First-principles data

We ran HSE06 ΔSCF on r²SCAN+rVV10 geometries on a Ti atom (in C4H11O3Ti; bonded to 3 O, and to 2 O of the surface) of the adsorbed product of the step O-Ti(OEt)3* + H2O → O-Ti(OH)(OEt)2* + EtOH (earlier: Ti(OEt)4 monomer binds at O-H and loses OEt as EtOH) on hydroxylated anatase TiO2(001), with 4.7 terminal OH per nm² (coverage 0.78 per nm²) (remark: not checked against measurements; the real surface's full reconstruction is left out; the product may have lower forms; less sure for a transition metal in a compound) and found that its core-level Ti 2p3/2 binding-energy shift (relative to Ti bonded to 4 O in gaseous Ti(OEt)4) is 0.39 eV.
We ran RPBE ΔSCF on r²SCAN+rVV10 geometries on a surface Ti atom (bonded to 7 Si, and to N of the adsorbate; 0.2 Å above the adsorbate-free surface's top heavy atom) beside intact adsorbed ZrCp(NMe2)3 on clean C54-TiSi2(001) (coverage 0.64 × 10¹⁴ cm⁻²) (remark: its lab check passed, but had no case like this; the thin slab distorts; the surface is metastable, as it has a lower form; at best metastable, as a reacted form is lower) and found that its Ti 2p3/2 core-level shift with respect to the substrate line is 0.72 eV.
When a surface Ti atom (bonded to 5 N, and to Br of the adsorbate; level with the adsorbate-free surface's top heavy atom) beside adsorbed atomic Br on bare TiN (100) substrate (coverage 0.86 × 10¹⁴ cm⁻²) is calculated with RPBE ΔSCF on r²SCAN+rVV10 geometries (remark: its lab check passed, but had no case like this), the Ti 2p3/2 core-level shift with respect to the substrate line is 0.36 eV.